DFT results

DD-RSH-CAM gives Vac_Br in monoclinic Br9Rb3Sb2 [No. 14] (at (0.18, 0.7, 0.61) on a 4e lattice site) a (+1/0) CTL above the VBM of 2.08 eV, a (+1/0) CTL below the CBM of 1.51 eV, a (0/-1) CTL above the VBM of 2.46 eV and a (0/-1) CTL below the CBM of 1.14 eV.

r²SCAN+U gives triclinic BaCrO7P2 [No. 2] a nearest-neighbour P–O distance of 1.49 Å, a nearest-neighbour Cr–O distance of 2.03 Å and a nearest-neighbour Ba–O distance of 2.68 Å.

DFT-r2SCAN gives the Zr_Y–Vac_O center in C-type O3Y2 (remark: at or just beyond a band edge in HSE06) a (-2/-3) CTL above the VBM of 5.10 eV.

DFT-r2SCAN gives rhombohedral LiS2Sb (10-11) [No. 148] (top layer Sb, then S, from the bulk band edges) a VBM depth below vacuum of 5.44 eV.